Calculated properties

DFT-r2SCAN predicts that the Gd/BeTe(001) contact has an interface energy per unit area of -1.57 J/m^2.
DFT-r2SCAN gives ZrSi2 on Si(110), with segregated Te an interface energy per unit area of 1.27 J/m^2.
DFT-r2SCAN gives the YAs/ZnS(001) contact an interface energy per unit area of -0.579 J/m^2.
DFT-r2SCAN predicts that the Re/InGaAs2(001) contact has an interface energy per unit area of 1.40 J/m^2.
DFT-r2SCAN gives C49-TiSi2 on InP(110) an interface energy per unit area of 0.467 J/m^2.
DFT-r2SCAN predicts that the Gd/AlGaAs2(001) contact has an interface energy per unit area of -2.83 J/m^2.
DFT-r2SCAN gives Gd3Si5 on Si(111) an interface energy per unit area of 0.281 J/m^2.
DFT-r2SCAN gives the Lu/SiGe(110) contact an interface energy per unit area of -2.49 J/m^2.
DFT-r2SCAN gives the TiGe2/ZnTe(001) contact an interface energy per unit area of 0.981 J/m^2.
DFT-r2SCAN gives Ag on BAs(110) an interface energy per unit area of 1.44 J/m^2.
DFT-r2SCAN predicts that the Ca/BP(110) contact has an interface energy per unit area of -1.67 J/m^2.
DFT-r2SCAN gives the W/CdTe(001) contact an interface energy per unit area of 2.09 J/m^2.
DFT-r2SCAN predicts that the TiAl/InAs(100) contact has an interface energy per unit area of 0.315 J/m^2.
DFT-r2SCAN predicts that the Mg/BeTe(001) contact has an interface energy per unit area of -0.505 J/m^2.
DFT-r2SCAN gives PtSi on In2AsP(001) an interface energy per unit area of 0.686 J/m^2.
DFT-r2SCAN gives the NiAs/ZnS(001) contact an interface energy per unit area of 1.08 J/m^2.
DFT-r2SCAN predicts that the Li/InP(100) contact has an interface energy per unit area of -2.44 J/m^2.
DFT-r2SCAN gives Cu on Ge(001) an interface energy per unit area of 1.17 J/m^2.
DFT-r2SCAN gives the Sn/InP(110) contact an interface energy per unit area of 0.441 J/m^2.
DFT-r2SCAN gives the Ho/CdSe(10-10) contact an interface energy per unit area of -3.15 J/m^2.
DFT-r2SCAN gives the Li/SiGe(100) contact an interface energy per unit area of -0.950 J/m^2.
DFT-r2SCAN predicts that PdCoO2 on Si(111) has an interface energy per unit area of -5.33 J/m^2.
DFT-r2SCAN gives the NiGa/CdSe(10-10) contact an interface energy per unit area of 0.957 J/m^2.
DFT-r2SCAN predicts that the Pt2Ge/BeTe(001) contact has an interface energy per unit area of 0.623 J/m^2.